N<sub>2</sub>H<sub>4</sub> on clean Ta(110), associative (non-dissociative) adsorption at 0.81 nm⁻²
functional: r2SCAN+rVV10
deformation energy of the surface: 0.20 eV
deformation energy of the adsorbate: 0.23 eV
interaction energy of the deformed adsorbate and surface: -2.32 eV
nonlocal dispersion term of the adsorption energy: -0.27 eV
zero-point energy change on adsorption: 0.07 eV
highest harmonic wavenumber of the adsorbate: 3453 cm-1